Calculated properties

When gaseous Si(NEt2)2 (name: bis(diethylamido)silicon) is calculated with ωB97M-V//ωB97X-D3(BJ), the N 2p AO contribution to the ionized MO (vertical ionization) is 45 %, the Si 3s AO contribution to the ionized MO (vertical ionization) is 19 %, the Si 3p AO contribution to the ionized MO (vertical ionization) is 18 %, the C 2p AO contribution to the ionized MO (vertical ionization) is 7 %, the H 1s AO contribution to the ionized MO (vertical ionization) is 6 % and the RMS radius of the orbital vacated by vertical ionization is 2.1 Å.
We ran LAK on r²SCAN geometries on an O atom (bonded to 3 In; 3.70 Å from the defect) at an O vacancy holding two H (charge +2; as one H on metal and a hydroxyl; the missing O was bonded to 2 In, 1 Ga and 1 Zn; nearest metals In at 2.1 Å, Zn at 2.2 Å, In at 2.2 Å, Ga at 2.4 Å and Ga at 3.7 Å) in amorphous In-Ga-Zn oxide (In:Ga:Zn = 10:1:1) (remark: such values missed their lab check; a learned potential made the glass) and found that its C_Q (e²qQ/h) of ¹⁷O is 5.48 MHz.
When Ta_i in h-BN (space group P63/mmc, no. 194) is calculated with r²SCAN+rVV10 (remark: the spin is unsure; a lower state may be missing), the number of unpaired electrons per defect of charge +2 is 3, the number of unpaired electrons per defect of charge +1 is 2, the number of unpaired electrons per defect of charge 0 is 1, the number of unpaired electrons per defect of charge -1 is 0.0, the Ta site-projected magnetic moment inside the PAW augmentation sphere, defect charge +2 is 1.78 μ_B and the Ta site-projected magnetic moment inside the PAW augmentation sphere, defect charge +1 is 1.17 μ_B.
When the reaction O-Mo(NMe2)3* → O-Mo(NMe2)(NMeCH2)* + HNMe2 (hydrogen transfer between ligands; following O-H* + Mo(NMe2)4 → O-Mo(NMe2)3* + HNMe2; the grafted Mo is bonded to one O of the surface) on alpha-cristobalite SiO2 (101) surface, single silanol coverage 4.9 /nm² (A = 1.63 nm² per surface cell) is calculated with rev-vdW-DF2//r²SCAN+rVV10 (remark: not checked against measurements; a spin crossing wasn't calculated), the activation energy is 1.56 eV, the ΔE‡_rev (adsorbed products) is 0.88 eV and the energetic span δE, max(E_j − E_i) with state j after state i, desorption included is 1.62 eV.
When the H_i-B_Si complex in beta-Si3N4 (space group P63/m, no. 176) (overall spin moment 1 μB when the defect charge is -1, 0 μB when it is -2, metastable arrangement when it is -1) is calculated with HSE06 hybrid DFT (remark: it has rearranged away from the named sites; one charge is never the lowest (negative U); the pair isn't bound at some charges), the (−1/−2) defect level above the top of the valence band is 2.15 eV and the (−1/−2) defect level below the bottom of the conduction band is 3.62 eV.
When gaseous WF(OH)5 is calculated with PBE0-D3(BJ), the r(W-F) between the central atom and the ligand is 1.899 Å, the shortest centre–ligand W–O bond length is 1.857 Å, the maximum W-O distance between the central atom and its ligands is 1.927 Å, the intrinsic atomic orbital (IAO) charge of the central W atom is 2.17 e and the net Bader charge on the W center is 3.30 e.
When an O atom (bonded to 3 Ga; 3.21 Å from the defect) at interstitial H (charge -1; as a hydroxyl; nearest metals Ga at 2.5 Å, Ga at 2.7 Å, In at 2.8 Å, In at 3.0 Å and Ga at 3.2 Å) in amorphous In-Ga-Zn oxide (In:Ga:Zn = 2:3:1) is calculated with LAK on r²SCAN geometries (remark: such values missed their lab check; a learned potential made the glass; it may ionize in a larger cell; metals trap two of the electrons, and in HSE06 such forms are almost never as stable as charge +1), the C_Q (e²qQ/h) of ¹⁷O is 5.60 MHz.
When a Zn atom (bonded to 4 O; 3.25 Å from the defect) at interstitial H (charge -1; as a hydroxyl; nearest metals Zn at 2.5 Å, Zn at 2.7 Å, Zn at 2.8 Å, Ga at 2.9 Å and Ga at 3.0 Å) in amorphous Ga-Zn-O with Ga:Zn = 1:2 is calculated with LAK on r²SCAN geometries (remark: such values missed their lab check; a learned potential made the glass; it may ionize in a larger cell; metals trap two of the electrons, and in HSE06 such forms are almost never as stable as charge +1), the nuclear quadrupole coupling constant C_Q of ⁶⁷Zn is -21.2 MHz.